{"formula": "Zr3Co2PtAl3", "sg": "No. 189", "case": "(10-10)-oriented surface, 18.0 Å thick film", "xc": "rVV10", "work function [eV]": 4.01}
{"formula": "L12 TaCo3", "sg": "Pm-3m", "xc": "DFT (LDA)", "density of states within about 0.4 eV of the Fermi level [states/eV per atom]": 1.160}